First-principles data

r2SCAN gives indium at the gold position (InAu) (site 4 of 5) in Sr4Au5Ge3 (Cm) (substitution level 1/15) an electronic density of states near the Fermi level (within about 0.4 eV) of 0.320 states/eV per atom.
r2SCAN gives Cu2GaAsSe4 (I-42m) an E_f of -0.27 eV/atom.
r2SCAN predicts that a neutral C-on-Si antisite (site 1 of 3) in TiSi5C6 (R3) (48-atom cell, from the pure elements) has a formation energy E_f of 4.31 eV.
HSEsol gives thortveitite-type In2Ge2O7 (C2/m) a calculated largest gap near EF of 3.976 eV and a calculated HOMO-LUMO gap of 3.976 eV. In experiments on it, the band gap is 4.43 eV.
r2SCAN predicts that lanthanum at the barium position (LaBa) in Ba2Au3AgGa4 (C222) (substitution level 1/6) has an electronic density of states near the Fermi level (within about 0.4 eV) of 0.510 states/eV per atom.
PBEsol gives Mg3LaY2Ir3(010) (Amm2) (t_film = 12.5 Å) an electronic density of states near the Fermi level (within about 0.2 eV) of 0.465 states/eV per atom.
PBEsol predicts that TaMoFe4 (P-3m1) (remark: doubtful) has a wavenumber of the lowest-lying optical phonon at the Brillouin zone centre (negative if imaginary) of 91.57 1/cm.
HSE06 gives a neutral Zn vacancy (site 1 of 3) in MgZnSe2 (Cm) (24-atom cell) a calculated largest gap near EF of 1.757 eV, a calculated HOMO-LUMO gap of 0.310 eV, a net μ_spin per cell of 2 μB and a largest atomic spin magnetic moment of 0.369 μB.
r2SCAN gives CuAgMnSiS4 (I-4) a longitudinal sound velocity vl (polycrystalline) of 5.117 km s⁻¹, a transverse wave speed cT in a polycrystalline solid of 2.403 km s⁻¹ and a ΘD (elastic) of 297.7 K.
r2SCAN gives the (10-10) surface of BaRh2In (R-3m) (8.0 Å film) a work function Φ of 3.31 eV.
PET-OMAD-S (machine-learned potential) gives Y2Pt2Sn (P4/mbm) an elastic stiffness constant C44 of 48.24 GPa, a ν_VRH of 0.336, a longitudinal sound velocity vl (polycrystalline) of 3.819 km s⁻¹, a transverse wave speed cT in a polycrystalline solid of 1.897 km s⁻¹ and a ΘD (elastic) of 228.5 K.
r2SCAN predicts that Ni3Cu2Ga(10-10) (P-3m1) (t_film = 10.3 Å) has an avg. NN distance rNN of 2.380 angstrom, a vertical distance between the film's topmost and bottommost nuclei of 8.968 angstrom and a separation of the closest pair of atoms of 2.320 angstrom.
HSE12s gives Zr4GaSnN2 (P-6m2) an electronic density of states near the Fermi level (within about 0.4 eV) of 0.340 states/eV per atom.
HSE06 predicts that RbSnCl3(001) (P2_1/m) (t_film = 7.8 Å) has a calculated Eg^dir of 4.799 eV.
PBEsol predicts that La4FeCuCo2Ge8 (Cm) has a mean bond length at the Fe site for 5-fold coordination of 2.358 angstrom and a mean bond length at the Cu site for 5-fold coordination of 2.485 angstrom.
HLE16 predicts that LaPbSbO6(11-20) (P312) (t_film = 5.5 Å) has an E_vac − E_VBM of 8.48 eV.